Calculated properties

Q: What does scalar-relativistic ωB97M-V give for the isolated neutral K–Ga diatomic system (lowest-lying state found, central collision (b = 0), energy in the centre-of-mass frame) (remark: not checked against measurements)?
A: The r_min(E = 1000 eV) is 0.518 angstrom and the r_min(E = 3000 eV) is 0.3469 angstrom.